Computed values

## Si: the Si(001) surface with 2 Cl and 2 Ge added, structure 75acbb
PBEsol results
E − E<sub>initial</sub>: -0.80 eV